DFT results

According to r²SCAN, the (001) surface of Li4Nd3Ge4 [Immm] (ending in half a plane of Nd over 2 Li) has a work function of 2.9 eV.